| Compound | Space group | System | observed | Theory | Remark | Result |
|---|---|---|---|---|---|---|
| pristine iridium (111) substrate | - | surface Ir atom (bonded to 9 Ir, and to O of the adsorbate; level with the adsorbate-free surface's top heavy atom) beside intact adsorbed MeOH, θ = 0.98 nm⁻² | - | r²SCAN ΔSCF on r²SCAN+rVV10 geometries | - | binding energy E_b of the iridium 4f7/2 level with respect to the Fermi energy after calibration to one experimental line 60.66 eV; XPS chemical shift of Ir 4f7/2 from the substrate component -0.15 eV; ΔBE_initial(Ir 4f7/2) vs. substrate peak -0.16 eV; Ir 4f7/2 XPS shift due to final-state effects, measured from the substrate's own peak 0.01 eV |
| bare a-InGaZnO4 | - | surface O atom (bonded to 2 Zn, and to Si of the adsorbate; 0.1 Å above the adsorbate-free surface's top heavy atom) beside reacted SiH2I2 (split into H2ISi (on O) and I (on Zn)), θ = 0.86 nm⁻² | - | PBEsol ΔSCF on r²SCAN+rVV10 geometries | its lab check passed, but had no case like this; one small patch, and a learned potential made the glass; other products may be lower | BE(O 1s) relative to E_vac of the surface prior to adsorption (single-line experimental calibration) 537.21 eV; XPS chemical shift of O 1s from the substrate component 1.13 eV |
| HBr adsorbed on aminated monoclinic HfO2(001), with 3.8 bridging NH2 and 3.8 bridging OH per nm² | - | coverage 0.95 per nm², intact | - | r²SCAN+rVV10 | not checked against measurements; the surface is metastable, as it has a lower form; at best metastable, as a reacted form is lower in r2SCAN+rVV10 | ΔE_ads (negative means binding) -0.40 eV |
| the reaction MoCl4(g) + 2/3 (CH3)2NNH2(g) → Mo(s) + 4/3 HCN(g) + 4 HCl(g) | - | - | - | ωB97M(2) with measured sublimation enthalpies | the same calculation in ωB97M-V missed its lab check | ΔH_rxn(298 K) 0.99 eV |
| a-SiO2 (4.1 OH/nm²) | - | reaction [C4H10O3P]* + Ru(dmbd)(CO)3 → [C4H10O3P]Ru(dmbd)(CO)2* + CO (Ru(dmbd)(CO)3 = tricarbonyl(2,3-dimethylbutadiene)ruthenium) at a full inhibitor layer of butylphosphonic acid (bound by BuPO3H2 + OH* → PC4H10O3* + H2O; 3.4 per nm²), 1.45 nm² periodic slab model | - | ωB97M-V//r²SCAN+rVV10 | not checked against measurements; an unconfirmed saddle; one patch of a glass that a learned potential made; the slab has a lower form | transition-state energy relative to the separated reactants 0.62 eV; activation barrier from the adsorbed state 1.45 eV |
| Ru(0001) slab with an ordered (2×2) overlayer of O adatoms in threefold hcp positions (¼ monolayer) | - | surface Ru atom (bonded to 9 Ru, and to O of the adsorbate; 1.2 Å below the adsorbate-free surface's top heavy atom) beside intact adsorbed MeSO3H, θ = 0.99 nm⁻² | - | r²SCAN ΔSCF on r²SCAN+rVV10 geometries | its lab check passed, but had no case like this; at best metastable, as a reacted form is lower | binding energy E_b of the ruthenium 3d5/2 level with respect to the Fermi energy after calibration to one experimental line 279.72 eV; XPS chemical shift of Ru 3d5/2 from the substrate component -0.28 eV; ΔBE_initial(Ru 3d5/2) vs. substrate peak -0.22 eV; Ru 3d5/2 XPS shift due to final-state effects, measured from the substrate's own peak -0.06 eV |
| diamond cubic Si | Fd-3m | Tc on Si's site, in its lowest form at each charge | Si (Fd-3m): defect level below the conduction band = 0.07 eV (for Tc, acceptor) | hybrid DFT (HSE06) | - | (−1/0) CTL above the VBM 0.46 eV; linear pressure coefficient of ε(0/-1) − E_VBM -9 meV/GPa; pressure coefficient of the depth of the (0/-1) charge transition level below the conduction band edge -8 meV/GPa |
| a-Al2O3 (7.2 OH/nm²) | - | Ta atom (in C10H31N5Ta; bonded to 5 N, and to O of the surface) of reacted Ta(NMe2)5 (turned into C10H31N5Ta (with H from the slab, on O)), θ = 0.45 nm⁻² | - | r²SCAN ΔSCF on r²SCAN+rVV10 geometries | its lab check passed, but had no case like this; one small patch, and a learned potential made the glass; the surface is metastable, as it has a lower form; its calibration, in a metal, may not carry over; other products may be lower; less sure for a transition metal in a compound | BE(Ta 4f7/2) relative to E_vac of the surface prior to adsorption (single-line experimental calibration) 29.85 eV |
| free pair of neutral bromine and rhodium atoms | - | lowest-energy spin-unrestricted solution found | - | scalar-relativistic r²SCAN | - | difference between the numbers of majority- and minority-spin electrons at 0.45 Å 0.00; difference between the numbers of majority- and minority-spin electrons at 0.5 Å 0.00; difference between the numbers of majority- and minority-spin electrons at 0.6 Å 0.00; difference between the numbers of majority- and minority-spin electrons at 0.7 Å 0.00; difference between the numbers of majority- and minority-spin electrons at 0.8 Å 0.00; difference between the numbers of majority- and minority-spin electrons at 0.9 Å 0.00 |
| MoBe12 | I4/mmm | r2SCAN structure | - | r²SCAN+SOC + Boltzmann transport with a constant mean free path | the same calculation in r2SCAN missed its lab check; the mean Hall coefficient's sign depends on the scattering that is assumed | ordinary R_H (B ∥ a, B → 0, 295 K) -1.03 ×10⁻¹⁰ m³/C; R_H (ordinary, B → 0, B ∥ c, T = 295 K, negative if electron-like) 0.846 ×10⁻¹⁰ m³/C; direction-averaged ordinary low-field Hall coefficient R_H at 295 K (negative for electrons) -0.408 ×10⁻¹⁰ m³/C |
| 4H-SiC (P63mc) with Sn on 2.08% of the C sites (1.0×10²¹ cm⁻³) | - | periodic array of neutral dopants, site beside 4 Si (hexagonal), at the undoped r2SCAN lattice, site symmetry 3m, no spin-orbit coupling | - | TASK on r²SCAN geometries | not checked against measurements; another form is close in energy, and other methods may prefer it | number of itinerant carriers in the host bands per dopant 0.00 |
| Al substituting for Ni at the Σ9 (221)[1-10] symmetric tilt grain boundary in CsCl-type NiAl | - | 1.35 solute atoms per nm² | - | DFT (r2SCAN) | a lower structure may exist | minimum Al-Ni internuclear distance 2.33 Å; nearest-neighbor Al-Al distance (shortest) 2.56 Å; solute-induced expansion normal to the boundary (relative to the clean boundary) 0.06 Å |
| CuAl | C2/m | Mg(Al) defect, Al site, Wyckoff position 4i, nearest neighbor Cu at 2.43 Å, β = 125° | - | LAK + defect scattering theory | not checked against measurements | direction-averaged residual resistivity per atomic percent in the dilute limit 2.09 μΩ cm per at.% |
| one Y atom on a free-standing graphene membrane with an O-substituted one-ring nanopore (6 C atoms missing, 6 rim atoms replaced by O) | - | - | - | r²SCAN+rVV10 | this method missed its lab check | adsorption energy at the most stable site, relative to the isolated atom (positive = bound) 2.56 eV; relative energy of the deepest site (zero: Y atom in its bulk) 1.77 eV; energy relative to an adatom on the pristine sheet at its deepest site -0.82 eV |
| Li-Al co-doped wurtzite ZnO with 8.33% Li and 8.33% Al on the cation sites | - | no applied stress, one SQS realization with cell contents Zn40Li4Al4O48 | - | hybrid DFT (HSE06) | not checked against measurements | c-axis longitudinal acoustic velocity with piezoelectric stiffening 6.21 km/s |
| aqueous deprotonation reaction [Co(C2H3O2)(H2O)5]⁺ → [Co(C2H3O2)(OH)(H2O)4] + H⁺ | - | ligand, in any protonation state: acetate | - | ωB97M-V/C-PCM//B3LYP-D4 with no outer waters and a literature proton hydration energy | the same calculation in ωB97M-V/SMD missed its lab check | pK_a at 25 °C 10.4 |
| clean β-Si3N4(0001) slab | - | surface Si atom (bonded to 3 N, and to Cl of the adsorbate; 0.3 Å below the adsorbate-free surface's top heavy atom) beside intact adsorbed AlMe2Cl, θ = 0.67 nm⁻² | - | PBEsol ΔSCF on r²SCAN+rVV10 geometries | its lab check passed, but had no case like this; the surface is metastable, as it has a lower form; at best metastable, as a reacted form is lower | BE(Si 2p3/2) relative to E_vac of the surface prior to adsorption (single-line experimental calibration) 108.05 eV; XPS chemical shift of Si 2p3/2 from the substrate component 1.32 eV |